Computed values

compound; theory; shortest adsorbate-to-substrate C–Mo bond distance [Å]; shortest adsorbate-to-substrate O–Mo bond distance [Å]; maximum C-C bond length within the adsorbate [Å]; maximum C-O bond length within the adsorbate [Å]
CH3C(O)2CHC(C)O adsorbed on Mo(110); rev-vdW-DF2; 2.07; 2.11; 1.53; 1.46